Computed values

| Compound | Space group | System | Method | Result |
|---|---|---|---|---|
| Pt2 Se8 Sn1 Ti1 | P3m1, #156 | - | r2SCAN+SOC | density of states within about 0.4 eV of the Fermi level 0.193 states/eV per atom |
| Nb5 Ta4 | P-3m1, #164 | substitutional hafnium on the tantalum site (Hf_{Ta}) (next to 8 Nb), 1 out of 16 | HISS | density of states within about 0.4 eV of the Fermi level 1.131 states/eV per atom |
| ordered Sr0.375Ca0.625 | R-3m, #166 | neutral vacancy on the strontium sublattice (V_{Sr}) (next to 12 Sr), simulation box of 32 atoms | r2SCAN meta-GGA | density of states within about 0.4 eV of the Fermi level 1.129 states/eV per atom |
| Co2Pd | I4/mmm | - | BLYP | density of states within about 0.4 eV of the Fermi level 0.975 states/eV per atom; spin polarisation near the Fermi level -65.27 %; largest spin moment on one atom 1.808 μB |
| Al2 Co4 Ni1 Pt1 | C2/m, #12 | - | vdW-DF-cx | density of states within about 0.4 eV of the Fermi level 1.156 states/eV per atom; spin polarisation near the Fermi level -48.91 %; largest spin moment on one atom 1.268 μB |
| In1 Pd1 Pt1 Y1 | F-43m, #216 | - | HSE06 hybrid DFT | density of states within about 0.4 eV of the Fermi level 0.402 states/eV per atom |
| Ir1 Ti1 V2 | F-43m, #216 | substitutional niobium on the vanadium site (Nb_{V}) (next to 4 Ti and 4 V), 1 out of 16 | BEEF-vdW | density of states within about 0.4 eV of the Fermi level 0.853 states/eV per atom |
| PtAgCuAl9 | P4mm | - | r2SCAN meta-GGA | density of states within about 0.4 eV of the Fermi level 0.285 states/eV per atom |